DFT results

r2SCAN+rVV10 predicts that an Au(001)/BaF$_2$(111) stack has a spacing of 2.59 Å. r2SCAN+rVV10 gives a Ba(110)/LaScO$_3$(001) stack a spacing of 1.87 Å. r2SCAN+rVV10 predicts that Cu(111) on CaF2(111) (fluorite structure) has a spacing of 2.44 Å. r2SCAN+rVV10 predicts that Nb(110) on MgO(001) (rock salt structure) has a spacing of 2.58 Å.